crystal & symmetry & system & theory & remark & result \\
\hline
ordered Si$_{0.125}$Ge$_{0.875}$ & No. 25 & +1.5% shear deformation between [100] and [010] & Tersoff (force field) & - & E(ε) − E(0) 0.717 meV/atom; τ$_{shear}$ 0.685 GPa \\
barium ruthenium iron oxide (Ba$_{3}$RuFeO$_{6}$) & No. 167 & - & PBE+U & - & lattice parameter a 10.27 angstrom; c-axis lattice parameter 11.31 angstrom \\
Mg$_{3}$Sb$_{2}$As$_{2}$P$_{2}$ & No. 35 & ε_[010] = +1%, uniaxial & r2SCAN meta-GGA & - & lattice parameter a 8.672 angstrom; b lattice parameter 8.948 angstrom; c-axis lattice parameter 6.214 angstrom; theoretical density 3.638 g/cm^3; average nearest-neighbor distance 2.653 angstrom; shortest As nearest-neighbour distance 2.685 angstrom \\
SiTa & No. 194 & - & optB86b-vdW & - & atomic volume 15.9 A^3/atom \\
ZnGa2SiO6 & I4/m & - & r2SCAN+D3(BJ) & - & formation energy from the elements -1.76 eV atom⁻¹ \\
TiSiO$_{4}$ & No. 65 & ε_[100] = +2.4%, uniaxial & DFT (PBE) & - & maximum first-shell bond length around silicon 1.880 angstrom; mean ε$_{trans}$ -0.343 % \\
ordered GeSe$_{0.5}$Te$_{0.5}$ & No. 8 & - & HSE06@PBE & - & calculated E$_{g}$^dir 0.965 eV \\
silver scandium sulfide (AgScS$_{2}$) & No. 160 & - & DFT (PBEsol) & without LO-TO splitting & maximum zone-center phonon frequency (no LO-TO splitting) 370 cm⁻¹ \\
ZrGe & Fm-3m & - & optB86b-vdW & - & bulk modulus K 115 GPa \\
h-BN & P63/mmc & +2% biaxial strain in the (0001) plane, other dimensions held & DFT-LDA & doubtful & direction-averaged hole mass m$_{h}$ (harmonic mean) 0.938 m_e \\
cubic Laves phase EuAl$_{2}$ & - & - & r2SCAN meta-GGA & - & maximum atom-resolved spin moment 6.499 μB \\
barium iron vanadium oxide (Ba$_{2}$FeVO$_{6}$) & No. 25 & ε_[100] = -2.4%, uniaxial & MACE-MPA-0 (machine-learned potential) & - & atomic volume 13.4 A^3/atom \\